Calculated properties

bare Ru(0001) surface, C atom (in C9H9O3Ru; bonded to O and Ru; one of 3 alike) of the adsorbed product of the step Ru(dmbd)(CO)3 → C9H9O3Ru* + H* (Ru(dmbd)(CO)3 dissociates at a C-H bond of one of the diene's methyls; dmbd = 2,3-dimethylbutadiene), adsorption density 0.99 nm⁻²
functional: r2SCAN on r2SCAN+rVV10 geometries
remark: the product may have lower forms; a charge-transfer final state, so the main line may lie higher
atoms-in-molecules (AIM) charge on C with the core vacancy present and its charge counted: 0.32 e
adsorbate's uptake of Bader electrons in response to core ionisation (overstates the charge transfer): 0.90

SiO2(101) (α-cristobalite, single SiOH: 4.9 nm⁻²), C atom (in a molecule with no bond to the surface; bonded to H and 2 C; one of 3 alike) of intact adsorbed pyridine, adsorption density 0.61 nm⁻²
functional: r2SCAN on r2SCAN+rVV10 geometries
ground-state Bader charge of C: 0.07 e
atoms-in-molecules (AIM) charge on C with the core vacancy present and its charge counted: -1.22 e
adsorbate's uptake of Bader electrons in response to core ionisation (overstates the charge transfer): 0.07
full span of initial-state C 1s XPS shifts within the set of like atoms (highest − lowest): 0.34 eV

(2×1)-reconstructed Si(100) surface with one Si–OH and one Si–H per dimer, all Si–OH on the same side of the row, C atom (in a molecule with no bond to the surface; bonded to 3 H and C) of intact adsorbed EtOH, adsorption density 0.85 nm⁻²
functional: r2SCAN on r2SCAN+rVV10 geometries
ground-state Bader charge of C: 0.03 e
atoms-in-molecules (AIM) charge on C with the core vacancy present and its charge counted: -1.12 e
adsorbate's uptake of Bader electrons in response to core ionisation (overstates the charge transfer): 0.07

bare Mo(110) surface, C atom (bonded to 3 H and C; one of 2 alike) of intact adsorbed SiMe3(NEt2), adsorption density 0.89 nm⁻²
functional: r2SCAN on r2SCAN+rVV10 geometries
remark: the hole is probably overscreened in this small cell; a charge-transfer final state, so the main line may lie higher
atoms-in-molecules (AIM) charge on C with the core vacancy present and its charge counted: -1.09 e
adsorbate's uptake of Bader electrons in response to core ionisation (overstates the charge transfer): 0.44